bare rutile SnO2(110), C atom (in CHO2; bonded to H and 2 O) of reacted HCOOH (split into CHO2 (on Sn) and H (on O)), coverage 0.78 per nm² / PBEsol ΔSCF on r2SCAN+rVV10 geometries (remark: not checked against measurements; other products may be lower; less sure, as electrons probably drifted into a level that the hole pulls down) / ΔBE(C 1s) vs. C bonded to H and 2 O in HCOOH(g) -0.67 eV
RhCl(PF3)2 adsorbed on NH-precovered Rh(211) with 7.9 NH per nm², cell cross-section 1.78 nm^2 / rev-vdW-DF2 (remark: this method missed its lab check on clean surfaces; an adsorbed state may be short-lived; it may split as it lands; a bond is so stretched that an adsorbate may be little more than its pieces) / change in adsorption energy relative to the clean surface (positive = weaker binding) 1.76 eV